DFT results

MnCl₂ (101̄4), reaction Mn(acnac)* + Cl* → Mn vacancy + MnCl(acnac)(g) (acnac = 4-iminopent-2-en-2-olate) at a top Mn atom (originally bonded to 5 Cl), 1.58 nm² cell; r2SCAN+rVV10 (remark: not checked against measurements); desorption energy of the etching product 2.46 eV
bare (010)-oriented β-Ga₂O₃ surface, surface Ga atom (bonded to 5 O; 1.7 Å below the adsorbate-free surface's top heavy atom) beside intact adsorbed hexafluoroacetylacetone (enol), coverage 0.73 per nm²; r2SCAN+rVV10 (remark: the surface is metastable, as it has a lower form; at best metastable, as a reacted form is lower; a bond of the surface opens); length of the shortest gallium–oxygen bond 1.83 angstrom; maximum Ga–O bond length 2.05 angstrom
orthorhombic IrSi [Pnma, No. 62], bound He–vacancy pair, with the vacancy on the Si site,, He next to 6 Ir and 2 Si; r2SCAN; QTAIM atomic charge q(He) -0.07 e; QTAIM atomic basin volume of He 5.2 Å3
shorted parallel-plate capacitor made of (0001)-oriented WZ Al₀.₆₇Sc₀.₃₃N and (111)-oriented, titanium-terminated TiN electrodes, 8 cation planes thick, ordered alloy with zigzag chains of the rarer cation, rock-salt TiN strained to fit the film, single domain, with In in place of all the outermost cations at its top interface, polarized away from the top interface, planes counted from the interface that the polarization points away from; r2SCAN+rVV10 (remark: not checked against measurements; the electrode is strained by up to 5.6%; an interface reacted); Fermi-level density of states of cation layer 1 0.090 per eV per cation; Fermi-level density of states of cation layer 2 0.0060 per eV per cation; Fermi-level density of states of cation layer 3 0.0016 per eV per cation; Fermi-level density of states of cation layer 4 0.00024 per eV per cation; Fermi-level density of states of cation layer 5 0.00044 per eV per cation; Fermi-level density of states of cation layer 6 0.0019 per eV per cation
beta-Si3N4 [P63/m], Ge on Si's site next to P on Si's site, net spin 0 μB at charge -1 and 1 μB at charge -2, in a metastable form at charge -2; DD-r2SCAN (remark: it has rearranged away from the named sites; one charge is never the lowest (negative U)); generalized coordinate change ΔQ, charge states -1/-2 2.71 amu^½ Å; max. atomic displacement, -1/-2 0.34 angstrom
trigonal Pd₂Al₃ [P3̄m1, No. 164], free-standing (0001) slab, 3.1 nm thick,, 30 atomic layers, both faces Al-terminated and cut 1.02 Å above the next Pd layer, 300 K, current along [11-20], by projection on atomic spheres; r2SCAN; percentage of ballistic conductance due to states more than 75% localized within 5 Å of the surface 0.0 %
reconstructed amorphous SiO₂ with F, one impact of a neutral 5 eV O atom, incident along the normal, aimed at a point 0.1 Å from the highest Si atom, on a line that passes 0.89 Å from F 0.8 Å above the top and 0.10 Å from Si 0.4 Å below the top, slab at 0 K, depths below the host's highest atom, negative above it; r2SCAN molecular dynamics (remark: the total energy wasn't well conserved; one trajectory, not a mean; a learned potential made the glass); projectile kinetic energy Ek at time 66.5 fs 0.40 eV; projectile kinetic energy Ek at time 92.8 fs 0.68 eV; projectile kinetic energy Ek at time 118.5 fs 0.60 eV; projectile kinetic energy Ek at time 156.3 fs 0.22 eV; projectile kinetic energy Ek at time 198.7 fs 0.07 eV
solid Hg(S2CNMe2)2, molecular crystal, space group C2/c, 2 formula units per primitive cell; r2SCAN-D4//rev-vdW-DF2 (remark: the same calculation in rev-vdW-DF2 missed its lab check on differences between like compounds; the molecule's bonding changes as it leaves the crystal); magnitude of the static lattice energy (vibrations neglected) 153.3 kJ/mol; subl. enthalpy (298 K) 149.2 kJ/mol; D4 term of the sublimation energy excluding zero-point and thermal effects 76.2 kJ/mol
C-type Sc₂O₃, Al_Sc defect, charge +1, C1 symmetry, atom: the defect's Al, with 5 O as neighbours; r2SCAN; ωE (stiffest axis, all other atoms clamped) 446 1/cm; ν̃_E (intermediate-stiffness axis, all other atoms fixed) 394 1/cm; lowest vibrational wavenumber from the single-atom partial Hessian (all other atoms frozen) 357 1/cm
gas-phase dissociative ionization e⁻ + Cr(CO)4(CNMe) → Cr(CO)3(CNMe) + CO⁺ + 2 e⁻, CNMe: methyl isocyanide; PBE0-D3(BJ)//ωB97X-D3(BJ); thermochemical reaction threshold ΔE(0 K) 15.76 eV
amorphous In-Zn oxide (In:Zn = 1:2), Zn atom (bonded to 5 O; to 4 O without the defect; 2.49 Å from the defect) at interstitial H (charge -1; as a hydroxyl; nearest metals Zn at 2.4 Å, Zn at 2.5 Å, Zn at 2.5 Å, Zn at 2.5 Å and In at 3.1 Å); r2SCAN (remark: not checked against measurements; a learned potential made the glass; it may ionize in a larger cell; metals trap two of the electrons, and in HSE06 such forms are almost never as stable as charge +1; includes a lasting rearrangement of the glass; without the cell's charged background, about 0.2 eV higher per unit of positive charge; with the core hole its sign may differ); Zn 1s binding energy shift without final-state effects, relative to the Zn average in the defect-free film -0.33 eV; defect-induced initial-state shift in the Zn 1s binding energy of the same atom -0.32 eV
fivefold site of GaF₃(011̄2), reaction Ga(dmae)* + F* + Hdmae(g) → Ga(dmae)2* + HF(g) (dmae = 2-dimethylaminoethoxide) at a top Ga atom (originally bonded to 5 F), 2.01 nm² cell; ωB97M-V//r2SCAN+rVV10 (remark: not checked against measurements; a state may be metastable); reaction energy of the ligand's uptake -1.14 eV
CH₃CH₂OH* → CH₃CHOH* + H* on Rh(111) with 2.5 nm⁻² of preadsorbed N,N'-dimethylacetamidinate, 1.57 nm² cell, Me-amd: N,N'-dimethylacetamidinate; r2SCAN+rVV10//rev-vdW-DF2 (remark: not checked against measurements; the slab's lower magnetic state isn't used); reaction energy for separately adsorbed reactants and products -0.20 eV
4H-SiC, (Mg_Si–P_C) defect complex, 4H polytype, charge +2, spin 3/2, on the quasi-cubic site of C and the quasi-cubic site of Si, about C3v symmetry, nucleus: P with 3 Si at 2.17 Å and 1 Mg at 2.39 Å, part of the defect, 3.18 Å from the atom with the most spin; PBEsol on HSE06 geometries (remark: the isotropic part lacks core polarization; in a test radical the isotropic part was over 25% off the all-electron value); A_iso(³¹P) 97.8 MHz; b(³¹P) (A∥ = a + 2b) 20.8 MHz
InP(110) slab, initially bare, with Br surface coverage of 8.2 atoms per square nanometre, 1.47 nm² cell; HSE06//r2SCAN+rVV10 (remark: a rebuilt layer, which a real surface needn't reach; r2SCAN+rVV10 missed its lab check on level shifts); E_vac(modified) − E_vac(unmodified), each relative to the potential deep in the slab 1.72 eV
splitting of a free, rearranged MoCl₅(NiPr₂)⁺ ion into neutral MoCl₄(NiPr₂) and a singly charged chlorine cation; ωB97M-V//ωB97X-D3(BJ) (remark: not checked against measurements; the ion is at best metastable); 0 K dissociation energy 5.58 eV